First-principles data

rev-vdW-DF2 predicts that the reaction SiClI* → SiCl* + I* on Ru/Si-terminated CsCl-type RuSi(110) has a Si-I separation at the saddle point for the dissociating bond of 2.65 Å, a transition-state imaginary-mode wavenumber with immobile slab atoms, sign dropped of 22 cm-1, a net charge on the adsorbate at the saddle point (Bader partitioning) of 0.11 e and a ΔZPE‡ (forward) of -0.01 eV.
rev-vdW-DF2 gives SiI4* → SiI3* + I* on Co/Si-terminated CoSi(100) (remark: further bonds break past the saddle) a Si-I separation at the saddle point for the dissociating bond of 3.12 Å, a transition-state imaginary-mode wavenumber with immobile slab atoms, sign dropped of 14 cm-1, a net charge on the adsorbate at the saddle point (Bader partitioning) of -0.52 e and a ΔZPE‡ (forward) of -0.01 eV.
rev-vdW-DF2 predicts that the elementary step SiCl2I2* + * → SiCl2I* + I* on NiSi2(111) with Si termination has a Si-I separation at the saddle point for the dissociating bond of 2.52 Å, a transition-state imaginary-mode wavenumber with immobile slab atoms, sign dropped of 94 cm-1, a net charge on the adsorbate at the saddle point (Bader partitioning) of -0.17 e and a ΔZPE‡ (forward) of -0.02 eV.
rev-vdW-DF2 predicts that the NiSi(010) surface step SiHI(ad) → SiH(ad) + I(ad) (Ni/Si-terminated, cell edges b < a < c) has a Si-I separation at the saddle point for the dissociating bond of 2.80 Å, a transition-state imaginary-mode wavenumber with immobile slab atoms, sign dropped of 40 cm-1, a net charge on the adsorbate at the saddle point (Bader partitioning) of -0.17 e and a ΔZPE‡ (forward) of -0.02 eV.
rev-vdW-DF2 predicts that bond scission in SiIN(CH3)2* yielding SiN(CH3)2* + I* on Si-terminated TiSi(210) (axes chosen so that b < c < a) has a Si-I separation at the saddle point for the dissociating bond of 3.17 Å, a transition-state imaginary-mode wavenumber with immobile slab atoms, sign dropped of 52 cm-1, a net charge on the adsorbate at the saddle point (Bader partitioning) of -0.66 e and a ΔZPE‡ (forward) of -0.01 eV.
rev-vdW-DF2 predicts that the reaction SiI2* → SiI* + I* on Si-terminated ZrSi2(021) (axes c < a < b) has a Si-I separation at the saddle point for the dissociating bond of 3.36 Å, a transition-state imaginary-mode wavenumber with immobile slab atoms, sign dropped of 27 cm-1, a net charge on the adsorbate at the saddle point (Bader partitioning) of -0.79 e and a ΔZPE‡ (forward) of -0.01 eV.
rev-vdW-DF2 predicts that SiI3N(CH3)2(ads) → SiI2N(CH3)2(ads) + I(ads) on hexagonal MoSi2(10-11) (Si termination) (remark: the surface itself rearranges) has a Si-I separation at the saddle point for the dissociating bond of 2.87 Å, a transition-state imaginary-mode wavenumber with immobile slab atoms, sign dropped of 28 cm-1, a net charge on the adsorbate at the saddle point (Bader partitioning) of -0.18 e and a ΔZPE‡ (forward) of -0.03 eV.
rev-vdW-DF2 predicts that the elementary step SiI4* + * → SiI3* + I* on NbSi2(10-12) with Si termination (remark: it probably has a faster way to split) has a Si-I separation at the saddle point for the dissociating bond of 2.84 Å, a transition-state imaginary-mode wavenumber with immobile slab atoms, sign dropped of 22 cm-1, a net charge on the adsorbate at the saddle point (Bader partitioning) of -0.38 e and a ΔZPE‡ (forward) of -0.01 eV.